First-principles data

Within HSE06, the (101) surface plane of tetragonal YIn<sub>6</sub> (P4/nbm, No. 125) (7.7 Å film) is found to have a work function φ of 4.2 eV.
Within LDA, the (100) surface plane of tetragonal MnCoNi<sub>2</sub> (I4/mmm, No. 139) (3.5 Å film) is found to have a work function φ of 4.4 eV.